Calculated properties

## RuF on N/Ru(0001) at an N precoverage of 5.9 atoms/nm², cell cross-section 1.02 nm^2
r2SCAN+rVV10//rev-vdW-DF2 results
remark: the same calculation in rev-vdW-DF2 missed its lab check on clean surfaces
formation energy, ΔE_form, using solid Ru, HF gas and H2 gas as references: 0.84 eV
coverage-induced change in adsorption energy from the clean surface (positive if weaker): 0.67 eV